We ran HSE06 on a neutral Cs-on-K antisite in CsKZnSn (Amm2) (32-atom cell) and found that its theoretical widest gap near the Fermi level is 0.844 eV and its theoretical gap between filled and empty levels is 0.844 eV.
When Ca substituting for Mg (site 2 of 2) in Mg6CdZnO8 (Cmmm) (1 in 12) is calculated with HSE06, the theoretical widest gap near the Fermi level is 3.539 eV and the theoretical gap between filled and empty levels is 3.539 eV.
We ran TASK on a neutral Ge vacancy in BeAcGeH (P3m1) (36-atom cell) and found that its theoretical widest gap near the Fermi level is 0.770 eV and its theoretical gap between filled and empty levels is 0.000 eV.
We ran HSE06 on Hg$_3$Zn$_3$S$_2$Se$_4$ (P3m1) and found that its theoretical widest gap near the Fermi level is 0.660 eV and its theoretical gap between filled and empty levels is 0.660 eV.
When K3CrH6 (Fm-3m) is calculated with PBEsol, the theoretical widest gap near the Fermi level is 1.918 eV and the theoretical gap between filled and empty levels is 1.918 eV.
We ran r2SCAN on Cl substituting for O (3-fold site) in La2PbSnO6 (R3) (1 in 24) and found that its theoretical widest gap near the Fermi level is 1.912 eV and its theoretical gap between filled and empty levels is 0.000 eV.
We ran HSE06 on $\mathrm{Ba_{K}}$ (12-fold site) in glaserite-type K$_3$ScV$_2$O$_8$ (16.7% Ba) and found that its theoretical widest gap near the Fermi level is 4.321 eV, its theoretical gap between filled and empty levels is 0.000 eV, its net spin moment of the cell is 1 μB and its largest spin moment on one atom is 0.304 μB.
We ran HSE06 on $\mathrm{Lu_{Ca}}$ in grossite (CaAl$_4$O$_7$) (1 in 4) and found that its theoretical widest gap near the Fermi level is 5.540 eV and its theoretical gap between filled and empty levels is 0.000 eV.